Task: estimate the PBEsol result for tetragonal Ni2TaAl (#123).
Answer: lowest optical phonon frequency at Γ (imaginary shown as negative) 142.1 cm^-1